Simulation summary

Au replacing Cd (AuCd) (site 1 of 2) in monoclinic Cd2Zn5S7 (space group Cm) (1 in 4) was studied in r2SCAN, where its lattice constant a equals 12.92 Å, its lattice constant b equals 3.846 Å, its lattice constant c equals 11.83 Å, its mean distance from the doped site to its 4 nearest neighbours equals 2.473 Å and its change in volume per atom equals -0.945 %.
Within SG4, Sn2GeSi (space group Ama2) (remark: doubtful: it includes the strain energy of another functional's geometry) is found to have a formation energy of 0.1 eV per atom.